Simulation summary

CoTi(110) surface (Pm-3m, cubic), 16.6-Å-thick slab
functional: PBEsol
work function Φ: 4.17 eV